{"compound": "gas-phase dissociative electron attachment e⁻ + Sn(vinyl)2 → Sn(vinyl) + C2H3⁻", "method": "r²SCAN-D4//ωB97X-D3(BJ)", "remark": "not checked against measurements", "thermodynamic threshold energy at 0 K [eV]": 2.13}
{"compound": "amorphous GaZnO_x (Ga/Zn = 1/1)", "system": "Ga atom (bonded to 4 O; 2.41 Å from the defect) at interstitial H (charge -1; as H on metal; nearest metals Zn at 1.7 Å, Zn at 1.9 Å, Ga at 2.4 Å, Ga at 3.2 Å and Zn at 3.3 Å)", "method": "HSE06 on r²SCAN geometries", "remark": "such values missed their lab check; a learned potential made the glass; usually not the lowest form at this charge", "⁷¹Ga quadrupole coupling C_Q (eQV_zz/h) [MHz]": -17.0}
{"compound": "elementary step AlH3F* + * → AlH2F* + H* on RuAl(100) with Al termination", "method": "r²SCAN+rVV10//rev-vdW-DF2", "remark": "this method puts whole depositions too far uphill", "reaction energy at infinite separation of the adsorbed species [eV]": 0.79}
{"compound": "germanium (Ge)", "system": "substitutional titanium impurity (Ti_Ge), neutral, 1e20 defects/cm³", "method": "PBEsol (partly with r²SCAN force constants) + T-matrix and Boltzmann transport", "remark": "the same calculation in r2SCAN missed its lab check; from a small supercell, whose images affect the defect strongly; the host's gap nearly or wholly closes in this functional", "reduction in lattice thermal conductivity at 300 K [%]": 49, "additional thermal resistivity at 300 K [m K/kW]": 19}